{"formula": "C8H12NO5PS2", "sg": "No. 11", "xc": "r2SCAN with spin–orbit coupling", "SOC-induced valence-band spin splitting [meV]": 0.00, "linear-in-k valence-band spin-splitting parameter [eV Å]": 0.00, "conduction-band spin splitting [meV]": 0.00, "spin-splitting strength α in the conduction band [eV Å]": 0.00}
{"formula": "Be2F5Tl", "sg": "No. 15", "xc": "r²SCAN", "r²SCAN bandgap excluding SOC [eV]": 5.14}
{"formula": "F7MnTlZr", "sg": "No. 63", "xc": "r2SCAN+U shifted to the HSE06 gap", "n∞": 1.62, "optical permittivity ε_opt": 2.63, "n(589 nm)": 1.64, "double refraction at long wavelengths": 0.008, "birefringence (λ = 589 nm)": 0.009, "Abbe value": 51}
{"formula": "Ra4GdMn3O12", "sg": "R-3m", "xc": "HSE06", "theoretical Eg^dir [eV]": 0.29}
{"formula": "Ca2La3Pt2", "sg": "No. 12", "xc": "r²SCAN", "CIELAB lightness": 80, "CIELAB a*": -1, "CIELAB b* (+ yellow, − blue)": 12, "CIELAB chroma C*": 12}
{"formula": "PdSi2", "sg": "Cmce", "xc": "r²SCAN", "DOS(EF) [per eV per atom]": 0.33}
{"formula": "AgCaSi", "sg": "No. 187", "xc": "r²SCAN", "plasma frequency [eV]": 3.31, "root mean square (RMS) electron velocity on the Fermi surface [×10⁵ m/s]": 7.74, "ρ·λ [×10⁻¹⁶ Ω m²]": 35.7, "ħω_p,min [eV]": 0.65, "maximum plasma energy ħω_p [eV]": 4.03, "ρ0λ along the best axis [×10⁻¹⁶ Ω m²]": 24.1}
{"formula": "Bi24O41V2", "sg": "No. 16", "xc": "r²SCAN", "elastic constant C44 [GPa]": 22.1, "elastic constant C55 [GPa]": 21.7, "elastic constant C66 [GPa]": 21.1}
{"formula": "PrCu2Sn2", "sg": "P4/nmm", "xc": "r²SCAN", "ε′(633 nm)": 1.6, "imaginary part of the dielectric function at 633 nm": 22}
{"formula": "Cu2Rb2S4U", "sg": "No. 12", "xc": "r²SCAN", "magnetic moment per atom [Bohr magnetons per atom]": 0.00}
{"formula": "BiCZr6", "sg": "No. 148", "xc": "r²SCAN", "volume per atom [A^3/atom]": 21.4}
{"formula": "AuSTa5", "sg": "No. 216", "xc": "r²SCAN", "Vzz(S) [×10²¹ V/m²]": -1.66, "EFG asymmetry parameter η at the S site": 0.00, "magnitude of the S quadrupole coupling constant [MHz]": 2.78, "frequency of the uppermost S NQR line [MHz]": 1.39}
{"formula": "CaCl6InY", "sg": "No. 163", "xc": "r2SCAN+rVV10", "theoretical Eg^dir [eV]": 3.95}
{"formula": "Te6Y5", "sg": "No. 12", "xc": "r2SCAN+rVV10", "volume per atom [A^3/atom]": 30.9}
{"formula": "Ce2(SeO3)3", "sg": "Pnma", "xc": "r2SCAN+U shifted to the HSE06 gap", "direct-transition absorption onset at α = 1 × 10⁴ cm⁻¹ [eV]": 3.95, "theoretical energy difference ΔE (absorption onset minus band gap) [eV]": 0.09, "direct-transition absorption onset at α = 10 × 10⁴ cm⁻¹ [eV]": 6.42, "α_dir(589 nm) [per μm]": 0.00, "photovoltaic efficiency limit of a 0.5 μm film from direct optical transitions [%]": 0.0}
{"formula": "Pd8Zn2Si", "sg": "Immm", "xc": "r²SCAN", "volume per atom [A^3/atom]": 14.8}
{"formula": "Au2InTe4", "sg": "No. 141", "xc": "r2SCAN+rVV10", "worst-axis resistivity scaling figure of merit ρ0 × λ [×10⁻¹⁶ Ω m²]": 224}
{"formula": "CaNa2O9P2V", "sg": "No. 62", "xc": "HSE06", "maximum magnitude of the atomic-sphere moment μ(V) [μB]": 0.73, "maximum magnitude of the atomic-sphere moment μ(O) [μB]": 0.11}
{"formula": "MgRhSr", "sg": "No. 62", "xc": "r²SCAN", "magnitude of the Mg quadrupole coupling constant [MHz]": 1.28, "frequency of the uppermost Mg NQR line [MHz]": 0.340, "Vzz(Rh) [×10²¹ V/m²]": -3.59, "EFG asymmetry parameter η at the Rh site": 0.01}
{"formula": "α-quartz-type boron phosphate", "xc": "r²SCAN", "average partial charge on boron by Bader partitioning [e]": 2.48, "average partial charge on phosphorus by Bader partitioning [e]": 3.95, "average partial charge on oxygen by Bader partitioning [e]": -1.61}
{"formula": "CeCuSe2", "sg": "P21/c", "xc": "r²SCAN", "Vzz(Cu) [×10²¹ V/m²]": 1.64, "EFG asymmetry parameter η at the Cu site": 0.10, "magnitude of the Cu quadrupole coupling constant [MHz]": 8.74, "frequency of the uppermost Cu NQR line [MHz]": 4.38}
{"formula": "C2InO6Tl", "sg": "No. 15", "xc": "r²SCAN", "E_above_hull [meV/atom]": 0.0, "cohesive energy (E_coh) [eV atom⁻¹]": 5.17, "theoretical density [g/cm^3]": 5.46, "formation energy per atom including spin-orbit coupling [eV atom⁻¹]": -1.474}
{"formula": "TaP4", "sg": "C2/c", "xc": "r²SCAN", "σ_abs/V for a small spherical nanoparticle in water at λ = 400–700 nm [μm²/μm³]": 12, "σ_abs/V for a small spherical nanoparticle in water at λ = 700–1350 nm [μm²/μm³]": 6.7}
{"formula": "CSn2Zr6", "sg": "No. 225", "xc": "r²SCAN", "ε′(633 nm)": 8.0, "imaginary part of the dielectric function at 633 nm": 19}